{"formula": "AlTaO₄", "sg": "F4̄3m", "xc": "PBEsol", "remark": "without LO-TO splitting", "top zone-centre optical mode [cm^-1]": 1045}